First-principles data

HSE06 hybrid DFT gives the point defect Ti_i in 4H-carborundum (4H polytype, charge 0, spin 1, about Cs symmetry, nucleus: Si with 4 C at 1.79 to 1.99 Å and 1 Ti at 2.22 Å, 2.22 Å from the atom with the most spin, mean of 2 alike) (remark: the ground state is unsure; the isotropic part lacks core polarization) an isotropic ²⁹Si hyperfine coupling a of -3.27 MHz and an axial ²⁹Si hyperfine coupling b (A∥ = a + 2b) of -2.72 MHz. r²SCAN-D4//ωB97X-D3(BJ) gives the gas-phase reaction Hf(CH3)2Cp2 + Si(OH)(CH3)(OSiH3)2 → Hf(OSi(CH3)(OSiH3)2)(CH3)2Cp + CpH (second reactant: a molecular model of a silanol beside a methyl; surface modeled: a low-k organosilicate) (remark: not checked against measurements) a reaction enthalpy at 298 K of -21.1 kJ/mol. r²SCAN+rVV10 gives a single Co atom on unsupported monolayer hexagonal BN with one B vacancy at 6% equibiaxial tensile strain (at its adsorption site) a Bader charge of Co of 1.31 e, a Hirshfeld moment of Co of 2.85 μB, a net spin moment of 4 μB and a shortest Co-N distance of 1.81 Å. PBEsol on HSE06 geometries gives the Hf_Si–V_O pair in alpha-quartz silicon(IV) oxide (P3221) (charge +1, spin 1/2, about C1 symmetry, nucleus: O with 2 Si at 1.58 to 1.64 Å, 1.58 Å from the atom with the most spin) (remark: this charge is never the stable one) an isotropic ¹⁷O hyperfine coupling a of -32.2 MHz, an axial ¹⁷O hyperfine coupling b (A∥ = a + 2b) of -11.8 MHz, a quadrupole coupling eQVzz/h of ¹⁷O of -5.02 MHz and a net spin on the atom (in its Voronoi cell) of 0.076 electrons. rev-vdW-DF2 gives NH3* dissociation to NH2* + H* at the (110) surface of tungsten (remark: this method missed its lab check) an activation barrier from the adsorbed reactant of 0.86 eV and an energy of the transition state relative to the gas-phase reactant of -0.35 eV. rev-vdW-DF2//r²SCAN+rVV10 predicts that Si(nPr)(OMe)3 adsorbed on amorphous Si3N4 with 4.3 NH2 and 4.3 NH per nm² (non-dissociative adsorption, θ = 0.43 nm⁻²) (remark: not checked against measurements; one small patch, and a learned potential made the glass; the surface is metastable, as it has a lower form) has an adsorption energy (negative if bound) of -0.78 eV. LC-ωPBE-D3(BJ)/SMD//B3LYP-D4 gives hydrolysis of the Si–O bond in the SiO2 cluster model SiF3-OSiH3 by H2O in aqueous solution (microsolvated by 3 additional waters, in pure water, associative channel) (remark: this method missed its lab check; in ωB97M-V/SMD it lies below a neighboring minimum, so is no barrier from that side) a Gibbs energy of the second transition state relative to the separated reactants (H transfer, 25 °C) of 5.0 kJ/mol. r²SCAN+rVV10 gives the reaction Hf(NEtMe)4 → Hf(NEtMe)3* + NEtMe* (Hf(NEtMe)4 = tetrakis(ethylmethylamido)hafnium) at a full inhibitor layer of acetylacetone (enol) (bound by Hacac → C5H7O2* + ½ H2; 2.7 per nm²) on bare Cu(111) slab (1.48 nm² supercell) (remark: not checked against measurements; a product has no bond to the surface, and might desorb; includes a rearrangement of the surface; the inhibitors move aside, over an unknown barrier) a reaction energy (from the separated reactants to the adsorbed products) of -1.71 eV. r2SCAN meta-GGA gives an O atom (bonded to 3 In and 1 Ga at 1.93 to 2.45 Å) in amorphous InGaO_x (In/Ga = 2/1) (pristine, quenched model 2) (remark: such values missed their lab check; a learned potential made the glass) a quadrupole coupling C_Q of ¹⁷O of 3.50 MHz and a field-gradient asymmetry η of 0.27. r²SCAN+rVV10 gives a free-standing (001) film of 6 cation layers cut from monoclinic (P21/c) ZrO2 (with 2 × (O replaced by 2 F) on each face per 27 Å² cell) (remark: not checked against measurements) an effective coordination number in cation layer 1 (counted from the surface, mean of both faces) of 6.6, an effective coordination number in cation layer 2 (counted from the surface, mean of both faces) of 6.8 and an effective coordination number in cation layer 3 (counted from the surface, mean of both faces) of 6.8. PBE0-D3(BJ)//ωB97X-D3(BJ) predicts that gaseous Ga(GeH3)Cl2 (name: dichloro(germyl)gallium) (remark: not checked against measurements) has a vertical ionization energy of 10.22 eV, an adiabatic ionization energy of 9.49 eV, a vertical electron affinity of 0.42 eV, an adiabatic electron affinity of 1.56 eV and an anion vertical detachment energy of 2.59 eV. r2SCAN meta-GGA predicts that an O atom (bonded to 2 In and 2 Zn; 3.80 Å from the defect) at interstitial H (charge -1; as a hydroxyl; nearest metals Zn at 2.5 Å, Zn at 2.6 Å, In at 2.6 Å, In at 2.6 Å and In at 2.8 Å) in amorphous InZnO_x (In/Zn = 2/1) (remark: not checked against measurements; a learned potential made the glass; it may ionize in a larger cell; metals trap two of the electrons, and in HSE06 such forms are almost never as stable as charge +1; includes a lasting rearrangement of the glass; without the cell's charged background, about 0.2 eV higher per unit of positive charge; with the core hole its sign may differ) has an initial-state O 1s binding-energy shift (relative to its element's mean in the defect-free film) of -0.19 eV and an initial-state O 1s binding-energy shift (relative to the same atom without the defect) of -0.07 eV. rev-vdW-DF2 gives Si2H6 adsorbed on the Si-terminated TiSi(210) surface (b < c < a) (remark: this method missed its lab check on binding energies; an adsorbate has partly split) a harmonic free energy of adsorption at 10 Pa (200 °C) of -0.57 eV, a harmonic free energy of adsorption at 10 Pa (300 °C) of -0.30 eV and a harmonic free energy of adsorption at 10 Pa (400 °C) of -0.02 eV. rev-vdW-DF2 gives an adlayer of atomic H on Ru/Si-terminated CsCl-type RuSi(110) (0.97 nm² cell) (remark: not checked against measurements) a mean formation energy per adsorbate (14.4 per nm², against H2(g)) of -0.16 eV and a mean formation energy per adsorbate (16.5 per nm², against H2(g)) of -0.14 eV. DFT (PBEsol) gives antipolar orthorhombic (Pbca) Hf0.5Zr0.5O2 (clamped to the polar phase's (111) plane at +2% biaxial strain, in its own lowest orientation, one quasi-random Hf16Zr16O64 cell) (remark: not checked against measurements) an energy relative to the polar Pca21 film of -4.2 meV per formula unit. r²SCAN on PBEsol geometries predicts that substitutional Zn on the Mo site at the 1/2⟨111⟩ screw dislocation in molybdenum (Mo) (Im-3m) (1/2⟨111⟩ dislocation, line along ⟨111⟩, one defect every 8.1 Å along the dislocation) (remark: this method missed its lab check in other metals) has a binding energy to the dislocation (positive if they attract) of 0.63 eV. LAK + defect scattering theory predicts that the point defect Cl_i in pentatungsten trisilicide (W5Si3) (I4/mcm) (remark: not checked against measurements; a host atom left its site as it relaxed; spin-orbit coupling would change it) has a residual resistivity in the dilute limit (averaged over directions) of 72.5 μΩ cm per at.%. r²SCAN + a Boltzmann size-effect model predicts that δ-dinickel silicide (monocrystalline with (110) top facet, current flow in the plane of that facet and normal to [1-10], zero surface specularity) (remark: not checked against measurements; its bulk resistivity comes from a calculation that missed its lab check) has a square-wire resistivity at 295 K (5 nm wide) of 44.4 μΩ cm, a square-wire resistivity at 295 K (10 nm wide) of 32.1 μΩ cm and a square-wire resistivity at 295 K (20 nm wide) of 25.9 μΩ cm. HSE06-D3(BJ) on r²SCAN+rVV10 geometries predicts that a defect-free freestanding 1H-MoS2 monolayer with one Ar atom on it (at the transition state for permeation) has a calculated gap between the filled and empty levels at Γ (in a periodic sheet of 81 atoms) of 1.04 eV. ωB97M-V//ωB97X-D3(BJ) gives gaseous AsI2 (name: arsenic diiodide) a change in the cation's energy on relaxing from the neutral's geometry of -0.07 eV. rev-vdW-DF2 predicts that CH2C* dissociation to CHC* + H* on the CoSi(100) surface exposing both Co and Si (remark: this method missed its lab check) has an activation barrier from the adsorbed reactant of 0.84 eV. HSE06 ΔSCF gives a Zr atom (bonded to 7 O at 2.03 to 2.80 Å; 4.9 Å into the amorphous Hf0.5Zr0.5O2 from the interface) in a stack of a-Hf0.5Zr0.5O2 on a-SiO2 (remark: atoms' shifts narrowly missed their lab check; one small model of the interface) a core-level Zr 3d binding-energy shift (relative to the mean line inside the amorphous Hf0.5Zr0.5O2) of -0.26 eV. ωB97M-V//ωB97X-D3(BJ) gives the gas-phase addition MoO2(acac)2 + NH3 → MoO(acac)2(NH2)(OH) (acac: acetylacetonate) a Eckart tunneling factor at the highest transition state (100 °C) of 4.1, a Eckart tunneling factor at the highest transition state (200 °C) of 2.3, a Eckart tunneling factor at the highest transition state (300 °C) of 1.7 and a Eckart tunneling factor at the highest transition state (400 °C) of 1.5. scalar-relativistic ωB97M-V gives the Mg + Sb system (two neutral atoms in free space) (lowest-energy electronic solution found, vs. two non-interacting atoms) (remark: not checked against measurements) an interaction energy (1.2 Å apart) of 46.77 eV, an interaction energy (1.3 Å apart) of 32.42 eV, an interaction energy (1.4 Å apart) of 22.95 eV, an interaction energy (1.5 Å apart) of 16.46 eV, an interaction energy (1.6 Å apart) of 11.65 eV and an interaction energy (1.8 Å apart) of 5.554 eV.